When GaAs (F-43m) is measured, the band gap is 1.42 eV (300 K). With GGA-PBE, we obtain for zinc-blende GaAs (space group F-43m) a calculated minimum direct energy gap of 0.17 eV.
With r²SCAN, we obtain for LiCa2Ir (space group Fm-3m) an enthalpy of formation of -0.2 eV atom⁻¹.
With r²SCAN, we obtain for lithium uranium oxide (Li₂UO₄) (space group C2/m) a volumetric mass density of 5.96 g/cm^3, an energy above the lowest-energy combination of other phases of 21 meV per atom and an E_coh per atom of 5.75 eV atom⁻¹.
With PBE+U, we obtain for manganese vanadium oxide (MnVO₃) (space group Cc) a volumetric mass density of 4.75 g/cm^3.